First-principles data

ZrHf3N [Cm] | r²SCAN+rVV10 | net magnetic moment μ: 0.00 μB per atom
NbCu3Te4 [I-42m] | DFT-r2SCAN | net magnetic moment μ: 0.00 μB per atom